Calculated properties

Formula; Case; Functional; Remark; Result
amorphous InGaZnO₄ generated with a cooling rate of 270 K/ps; "O atom (bonded to 1 In, 1 Ga and 1 Zn; 2.67 Å from the defect) at an O vacancy holding one H (charge -1; as H on metal; the missing O was bonded to 2 In and 2 Zn; nearest metals Zn at 1.7 Å, Zn at 1.9 Å, In at 2.7 Å, In at 2.7 Å and Ga at 3.2 Å)"; DFT (r2SCAN); "such values missed their lab check; a learned potential made the glass; metals trap two of the electrons, and in HSE06 such forms are almost never as stable as charge +1; includes a lasting rearrangement of the glass"; "NQCC C_Q for ¹⁷O 2.65 MHz; EFG asymmetry parameter η 0.61"
amorphous ternary oxide containing indium and gallium in a mole ratio of 1 to 1; "O atom (bonded to 1 In and 2 Ga; 3.34 Å from the defect) at interstitial H (charge -1; as a hydroxyl; nearest metals Ga at 2.3 Å, In at 2.5 Å, In at 2.8 Å, In at 3.1 Å and In at 3.4 Å)"; DFT (r2SCAN); "such values missed their lab check; a learned potential made the glass; metals trap two of the electrons, and in HSE06 such forms are almost never as stable as charge +1; includes a lasting rearrangement of the glass"; "NQCC C_Q for ¹⁷O 5.94 MHz; EFG asymmetry parameter η 0.23"
amorphous In-Ga-Zn-O (In:Ga:Zn = 2:1:2); "O atom (bonded to 1 In, 1 Ga and 1 Zn; 3.01 Å from the defect) at an O vacancy holding one H (charge +1; as H on metal; the missing O was bonded to 2 In and 2 Zn; nearest metals Zn at 1.8 Å, Zn at 1.9 Å, In at 2.2 Å, In at 2.6 Å and Ga at 3.4 Å)"; HSE06 on r²SCAN geometries; "such values missed their lab check; a learned potential made the glass"; NQCC C_Q for ¹⁷O 4.90 MHz
amorphous ternary oxide containing indium and gallium in a mole ratio of 3 to 1; "O atom (bonded to 2 In and 1 Ga; 2.76 Å from the defect) at an O vacancy holding two H (charge +2; as one H on metal and a hydroxyl; the missing O was bonded to 1 In and 2 Ga; nearest metals Ga at 1.7 Å, Ga at 2.2 Å, In at 2.4 Å, In at 3.2 Å and Ga at 3.4 Å)"; LAK on r²SCAN geometries; "such values missed their lab check; a learned potential made the glass; includes a lasting rearrangement of the glass"; NQCC C_Q for ¹⁷O 4.28 MHz
amorphous In-Ga-Zn oxide (In:Ga:Zn = 3:1:2); "O atom (neighbours Ga at 1.89 Å (which has 4 O), Ga at 1.90 Å (3 O), Zn at 2.05 Å (4 O), Zn at 2.37 Å (4 O); 2.36 Å from the defect) at an O vacancy (charge 0; the missing O was bonded to 1 In, 1 Ga and 2 Zn; nearest metals Ga at 1.7 Å, In at 1.9 Å, Zn at 2.4 Å, Zn at 2.9 Å and Zn at 2.9 Å)"; HSE06 on r²SCAN geometries; "such values missed their lab check; a learned potential made the glass; includes a lasting rearrangement of the glass"; "NQCC C_Q for ¹⁷O 3.77 MHz; EFG asymmetry parameter η 0.41"
amorphous Ga2O3; "O atom (bonded to 3 Ga; to 4 Ga without the defect; 2.63 Å from the defect) at an O vacancy (charge +2; the missing O was bonded to 3 Ga; nearest metals Ga at 2.1 Å, Ga at 2.4 Å, Ga at 3.0 Å, Ga at 3.2 Å and Ga at 3.5 Å)"; HSE06 on r²SCAN geometries; "such values missed their lab check; a learned potential made the glass; the structure isn't a minimum in HSE06; includes a lasting rearrangement of the glass"; NQCC C_Q for ¹⁷O 6.47 MHz
amorphous In-Ga-Zn oxide (In:Ga:Zn = 2:1:1); "O atom (bonded to 2 In, 1 Ga and 1 Zn; 2.60 Å from the defect) at interstitial H (charge -1; as a hydroxyl; nearest metals In at 2.7 Å, In at 2.8 Å, In at 2.9 Å, Ga at 2.9 Å and Ga at 2.9 Å)"; HSE06 on r²SCAN geometries; "such values missed their lab check; a learned potential made the glass; metals trap two of the electrons, and in HSE06 such forms are almost never as stable as charge +1; includes a lasting rearrangement of the glass"; NQCC C_Q for ¹⁷O -1.39 MHz
amorphous In-Ga-Zn oxide (In:Ga:Zn = 1:4:1); O atom (bonded to 1 In and 2 Ga at 1.82 to 2.07 Å), defect-free, quenched sample 1; LAK on r²SCAN geometries; "such values missed their lab check; a learned potential made the glass"; NQCC C_Q for ¹⁷O 6.04 MHz
amorphous Ga-Zn oxide (Ga:Zn = 2:1); "O atom (bonded to 2 Ga and 1 Zn; 3.21 Å from the defect) at an O vacancy (charge 0; the missing O was bonded to 3 Ga; nearest metals Ga at 1.4 Å, Ga at 1.6 Å, Ga at 2.3 Å, Ga at 3.4 Å and Zn at 3.4 Å)"; HSE06 on r²SCAN geometries; "such values missed their lab check; a learned potential made the glass"; NQCC C_Q for ¹⁷O 5.96 MHz
amorphous ternary oxide containing indium and zinc in a mole ratio of 1 to 3; "O atom (bonded to 1 In and 3 Zn; to 1 In and 4 Zn without the defect; 3.83 Å from the defect) at interstitial H (charge -1; as H on metal; nearest metals In at 2.0 Å, In at 2.1 Å, Zn at 2.4 Å, Zn at 2.6 Å and Zn at 2.7 Å)"; DFT (r2SCAN); "such values missed their lab check; a learned potential made the glass; usually not the lowest form at this charge"; "NQCC C_Q for ¹⁷O 2.07 MHz; EFG asymmetry parameter η 0.66"
amorphous Ga-Zn oxide (Ga:Zn = 5:1); "O atom (bonded to 2 Ga and 1 Zn; 2.50 Å from the defect) at an O vacancy holding one H (charge -1; as H on metal; the missing O was bonded to 2 Ga and 1 Zn; nearest metals Ga at 1.2 Å, Ga at 1.8 Å, Zn at 2.5 Å, Ga at 3.3 Å and Ga at 3.3 Å)"; LAK on r²SCAN geometries; "such values missed their lab check; a learned potential made the glass; metals trap two of the electrons, and in HSE06 such forms are almost never as stable as charge +1; the sign means little, as η is near 1"; NQCC C_Q for ¹⁷O -4.67 MHz
amorphous In-Ga-Zn-O (In:Ga:Zn = 1:1:2); O atom (bonded to 2 Ga and 1 Zn at 1.84 to 2.00 Å) (the higher in coupling of 2 such), pristine, quenched model 5; LAK on r²SCAN geometries; "such values missed their lab check; a learned potential made the glass"; NQCC C_Q for ¹⁷O 5.17 MHz